trigonal Hf3TaSe8 (No. 164), neutral native Hf interstitial, 36-atom simulation cell by SOGGA11 => density of states within about 0.4 eV of the Fermi energy 0.265 states/eV per atom
rhombohedral Ti8Pb3SiN4 (No. 166) by PBEsol => density of states within about 0.4 eV of the Fermi energy 0.671 states/eV per atom, G_H 62.22 GPa, polycrystalline Young's modulus (Hill) 163.0 GPa, elastic stiffness constant C11 259.8 GPa, elastic stiffness constant C12 99.03 GPa, elastic stiffness constant C13 80.56 GPa
NbVP (P31m) by r2SCAN => density of states within about 0.4 eV of the Fermi energy 0.607 states/eV per atom
orthorhombic Ta11W (No. 65) by r2SCAN => density of states within about 0.4 eV of the Fermi energy 1.164 states/eV per atom
Ti4Nb4Rh (I4/mmm), neutral Ti vacancy, 27-atom cell by r2SCAN => density of states within about 0.4 eV of the Fermi energy 1.232 states/eV per atom
L21 NbRu2Al, Bi atom occupying a Nb lattice site, with 25% bismuth by HISS => density of states within about 0.4 eV of the Fermi energy 0.024 states/eV per atom
tetragonal Hf4CuZn3 (No. 123), neutral Cu-on-Hf antisite defect (14-fold site), 32-atom simulation cell by PBEsol => density of states within about 0.4 eV of the Fermi energy 0.705 states/eV per atom
Ti7V3Si6 (P-62m), Nb substituting for V, 1 in 6 by r2SCAN => density of states within about 0.4 eV of the Fermi energy 0.652 states/eV per atom, electron spin polarization in an energy window around E_F 9.91 %, maximum local spin moment 1.310 μB
Pd2P (Cmc21) by r2SCAN => density of states within about 0.4 eV of the Fermi energy 0.337 states/eV per atom
hexagonal Hf4BiAsP2 (No. 187), Y atom occupying a Hf lattice site (3-fold site), 1 out of 16 by rMS-RPBEl => density of states within about 0.4 eV of the Fermi energy 0.338 states/eV per atom
Ca2Zn3Al (Cm) by HSE06 => density of states within about 0.4 eV of the Fermi energy 0.385 states/eV per atom
CaNi4Ge6 (I-42m) by MVS => density of states within about 0.4 eV of the Fermi energy 0.403 states/eV per atom
orthorhombic Ru2Cl5I (No. 38) by r2SCAN => density of states within about 0.4 eV of the Fermi energy 0.669 states/eV per atom
orthorhombic Ba2MgZn3Ga4 (No. 21) by HSE06 => density of states within about 0.4 eV of the Fermi energy 0.442 states/eV per atom
tetragonal Cu2InMnSe4 (No. 121), Co atom occupying a Mn lattice site, 1 out of 4 by LDA => density of states within about 0.4 eV of the Fermi energy 0.438 states/eV per atom, electron spin polarization in an energy window around E_F 33.82 %, M_tot per cell 14.85 μB, maximum local spin moment 4.189 μB
hexagonal SrPt3Si2 (No. 194) by PBEsol (remark: doubtful) => density of states within about 0.4 eV of the Fermi energy 0.416 states/eV per atom
rhombohedral Sr2RuCuO6 (No. 146) by optB88-vdW => density of states within about 0.4 eV of the Fermi energy 0.553 states/eV per atom, electron spin polarization in an energy window around E_F 40.03 %, maximum local spin moment 0.958 μB
hexagonal Ti3GeN2 (No. 194), neutral Ti vacancy (6-fold site), 48-atom simulation cell by HSE03 => density of states within about 0.4 eV of the Fermi energy 0.385 states/eV per atom
Sr3Ag9Zn2 (Immm) by LDA => density of states within about 0.4 eV of the Fermi energy 0.381 states/eV per atom
karelianite (V2O3), P atom occupying an O lattice site, 1 out of 24 by r2SCAN (remark: doubtful: the cells may be in different spin or electronic states, so their differences needn't come from the stated change) => density of states within about 0.4 eV of the Fermi energy 0.530 states/eV per atom, electron spin polarization in an energy window around E_F 56.85 %, M_tot per cell 21.04 μB
Cu2VS4, 2D sheet by BEEF-vdW => density of states within about 0.4 eV of the Fermi energy 0.622 states/eV per atom, electron spin polarization in an energy window around E_F -19.15 %, maximum local spin moment 0.148 μB
orthorhombic HfZrNb3MoN6 (No. 38) by HSE03 => density of states within about 0.4 eV of the Fermi energy 0.285 states/eV per atom
rhombohedral CuAg3Al3 (No. 146) by SOGGA => density of states within about 0.4 eV of the Fermi energy 0.291 states/eV per atom, Ag4Al3–Cu4Al3 mixing energy (R3 endmembers as reference) 16.33 meV atom⁻¹
rhombohedral Y4Zn3Ga (No. 166) by OFR2 => density of states within about 0.4 eV of the Fermi energy 0.764 states/eV per atom
orthorhombic PdCu2Se4 (No. 74), neutral Se vacancy (next to 3 Cu and 1 Pd), 28-atom simulation cell by PBEsol => density of states within about 0.4 eV of the Fermi energy 0.597 states/eV per atom
Ba2ZnSi3 (Fmmm), neutral Si vacancy (site 2 of 2), 24-atom cell by PBEsol => density of states within about 0.4 eV of the Fermi energy 0.507 states/eV per atom
tetragonal Si4C (No. 141) by LDA => density of states within about 0.4 eV of the Fermi energy 0.114 states/eV per atom
V5S4 (I4/m) by HSE06 => density of states within about 0.4 eV of the Fermi energy 0.408 states/eV per atom
rhombohedral Hf2Zr2MoC5 (No. 160), neutral Hf vacancy (site 1 of 2), 30-atom simulation cell by r²SCAN+SOC (remark: doubtful: the cells may differ in a second way, such as a distortion that only some of them made, so their differences needn't come from the stated change) => density of states within about 0.4 eV of the Fermi energy 0.350 states/eV per atom
rhombohedral CaMo6Se8 (No. 148), I atom occupying a Se lattice site (next to 1 Ca and 3 Mo), 1 out of 16 by HSE06 => density of states within about 0.4 eV of the Fermi energy 0.269 states/eV per atom
monoclinic Ba2ScP2 (No. 15), Se atom occupying a P lattice site, 1 out of 12 by MS0 => density of states within about 0.4 eV of the Fermi energy 0.615 states/eV per atom
orthorhombic Ru6Al5P (No. 71) by optB88-vdW => density of states within about 0.4 eV of the Fermi energy 0.571 states/eV per atom